Simulation summary

BaLa₂HfO₆ [R3]
functional: DFT (r2SCAN)
mean atomic volume: 16.9 Å^3/atom

Mg₃InGaO₆ [R3m]
functional: DFT (PBEsol)
Voigt–Reuss–Hill shear modulus: 53.30 GPa
polycrystalline Young's modulus (Hill): 142.1 GPa
single-crystal elastic constant C11: 217.5 GPa
single-crystal elastic constant C12: 118.3 GPa
single-crystal elastic constant C13: 95.89 GPa